Computed values

| Formula | Case | Functional | Remark | Piezoelectric stress coefficient e31 [C/m2] | Piezoelectric stress coefficient e32 [C/m2] | Piezoelectric stress coefficient e15 [C/m2] | Piezoelectric stress coefficient e24 [C/m2] |
|---|---|---|---|---|---|---|---|
| polar orthorhombic (Pca21) ZrO2 with Eu on 12.5% of the cation sites and compensating vacancies on 3.12% of the O sites | stress-free, one quasi-random Zr28Eu4O62 cell, single domain, axis 1 the long one and 3 along the polarization as counted from fluorite | PBEsol | not checked against measurements; a more distorted form of the stress-free polar phase is lower | -0.08 | -1.02 | 0.04 | 0.88 |